monoclinic intermetallic PtAu₂ (C2/m) | r2SCAN+SOC | atomic volume: 17 Å³/atom
Sc2ZrAlC (P4/mmm) | DFT (LDA) | density of states within about 0.2 eV of the Fermi energy: 0.386 states/eV per atom
hexagonal HfAgSi (hafnium silver silicide) (P-6m2) | hybrid DFT (HSE06) | density of states within about 0.2 eV of the Fermi energy: 0.328 states/eV per atom | ⟨v_F⟩: 4.504 10⁵ m/s
orthorhombic AgK₃Rb₂O₂Te (Pmm2) | AK13 (remark: doubtful) | electron effective mass: 2.80 m0
tetragonal intermetallic Mg₈Sr₃Er (P-4m2) | DFT-PBEsol (remark: doubtful: the run may have ended in a false, metastable or unconverged electronic or spin state) | density of states within about 0.4 eV of the Fermi energy: 1.228 states/eV per atom | spin polarization near E_F: -39.13 % | maximum local spin moment: 2.392 μ_B | excess enthalpy over a mechanical mixture of Fd-3m Mg₂Sr and Fd-3m Mg₂Er: 14.50 meV/atom
trigonal Rb₂AgRhH₆ (rubidium silver rhodium hydride) (P-3m1), -3% equibiaxial strain in (0001) | DFT (LDA) | atomic volume: 14 Å³/atom
chalcopyrite MgSiN₂, +4.5% strain applied along the [110] axis | DFT (r2SCAN) | atomic volume: 11 Å³/atom
triclinic Li₆Br₂I₃Cl (P1) | DFT-PBEsol | formation energy from the elements: -1.5 eV per atom